Q: What does r²SCAN give for B3Ni6Pt in No. 11?
A: The electronic density of states N(EF) with SO coupling is 0.49 per eV per atom and the cohesive energy Ec including the spin-orbit interaction is 5.30 eV atom⁻¹.

Task: estimate the r²SCAN result for Ge4IrLa2Pd3 in No. 115.
Answer: electronic density of states N(EF) with SO coupling 0.53 per eV per atom

Task: estimate the r²SCAN result for Y6PtAu5 in Immm.
Answer: electronic density of states N(EF) with SO coupling 0.53 per eV per atom

Q: What does r²SCAN give for O8Pa3 in No. 189?
A: The electronic density of states N(EF) with SO coupling is 0.36 per eV per atom.

Q: What does r²SCAN give for Ca2LaNi2Pt7 in No. 166?
A: The electronic density of states N(EF) with SO coupling is 0.51 per eV per atom and the cohesive energy Ec including the spin-orbit interaction is 5.27 eV atom⁻¹.

Task: estimate the r²SCAN result for GdPPt in No. 187.
Answer: electronic density of states N(EF) with SO coupling 0.29 per eV per atom

Task: estimate the r²SCAN result for Co2CuTa in No. 139.
Answer: electronic density of states N(EF) with SO coupling 0.52 per eV per atom and cohesive energy Ec including the spin-orbit interaction 5.24 eV atom⁻¹

Q: What does r²SCAN give for FePd5Au2 in I4/mmm?
A: The electronic density of states N(EF) with SO coupling is 0.70 per eV per atom.

Task: estimate the r²SCAN result for In2S6Ta3 in No. 155.
Answer: electronic density of states N(EF) with SO coupling 0.24 per eV per atom

Task: estimate the r²SCAN result for AgAu3Ba2 in No. 69.
Answer: electronic density of states N(EF) with SO coupling 0.35 per eV per atom

Q: What does r²SCAN give for CrIr2Ni8 in No. 12?
A: The electronic density of states N(EF) with SO coupling is 1.12 per eV per atom and the cohesive energy Ec including the spin-orbit interaction is 4.78 eV atom⁻¹.

Q: What does r²SCAN give for MnFe2Sn3 in Cmmm?
A: The electronic density of states N(EF) with SO coupling is 0.61 per eV per atom.

Q: What does r²SCAN give for AuZnZr4 in No. 123?
A: The electronic density of states N(EF) with SO coupling is 0.76 per eV per atom.

Q: What does r2SCAN+rVV10 give for As3Bi3La8 in No. 5?
A: The electronic density of states N(EF) with SO coupling is 0.80 per eV per atom.

Task: estimate the r²SCAN result for YPtAu in Cmcm.
Answer: electronic density of states N(EF) with SO coupling 0.52 per eV per atom

Task: estimate the r2SCAN+rVV10 result for Bi2RhSr in No. 71.
Answer: electronic density of states N(EF) with SO coupling 0.44 per eV per atom

Q: What does r²SCAN give for BiMnPtO6 in P42nm?
A: The electronic density of states N(EF) with SO coupling is 0.14 per eV per atom.

Q: What does r²SCAN give for FePt3Rh in No. 63?
A: The electronic density of states N(EF) with SO coupling is 0.73 per eV per atom and the cohesive energy Ec including the spin-orbit interaction is 5.28 eV atom⁻¹.

Q: What does r2SCAN+rVV10 give for SbSn4Te5 in No. 87?
A: The electronic density of states N(EF) with SO coupling is 0.47 per eV per atom.

Task: estimate the r²SCAN result for MnPt8Zn2 in No. 12.
Answer: electronic density of states N(EF) with SO coupling 0.62 per eV per atom and cohesive energy Ec including the spin-orbit interaction 4.68 eV atom⁻¹

Q: What does r²SCAN give for BiTiZr in No. 129?
A: The electronic density of states N(EF) with SO coupling is 0.66 per eV per atom.

Task: estimate the r²SCAN result for Mg4PtRhSi2 in No. 187.
Answer: electronic density of states N(EF) with SO coupling 0.16 per eV per atom and cohesive energy Ec including the spin-orbit interaction 3.96 eV atom⁻¹

Q: What does r²SCAN give for Ir3La2MgSb4 in No. 115?
A: The electronic density of states N(EF) with SO coupling is 0.35 per eV per atom.

Q: What does r²SCAN give for AgBiTi4 in No. 65?
A: The electronic density of states N(EF) with SO coupling is 0.54 per eV per atom.

Task: estimate the r²SCAN result for Fe7NiPtTa3 in No. 156.
Answer: electronic density of states N(EF) with SO coupling 0.99 per eV per atom and cohesive energy Ec including the spin-orbit interaction 5.51 eV atom⁻¹

Q: What does r2SCAN+rVV10 give for HfSbTe4 in No. 12?
A: The electronic density of states N(EF) with SO coupling is 0.46 per eV per atom.

Q: What does r²SCAN give for Ir2NiV in No. 123?
A: The electronic density of states N(EF) with SO coupling is 0.92 per eV per atom and the cohesive energy Ec including the spin-orbit interaction is 5.90 eV atom⁻¹.

Q: What does r²SCAN give for TiRhIrAl in F-43m?
A: The electronic density of states N(EF) with SO coupling is 0.52 per eV per atom and the cohesive energy Ec including the spin-orbit interaction is 6.02 eV atom⁻¹.

Q: What does r²SCAN give for Co3InSn5 in No. 12?
A: The electronic density of states N(EF) with SO coupling is 0.16 per eV per atom.

Task: estimate the r²SCAN result for AuPdY2 in No. 123.
Answer: electronic density of states N(EF) with SO coupling 0.63 per eV per atom

Q: What does r²SCAN give for CaPd5Sb2 in No. 71?
A: The electronic density of states N(EF) with SO coupling is 0.60 per eV per atom.

Q: What does r²SCAN give for Fe6IrPt5 in No. 71?
A: The electronic density of states N(EF) with SO coupling is 0.36 per eV per atom and the cohesive energy Ec including the spin-orbit interaction is 5.27 eV atom⁻¹.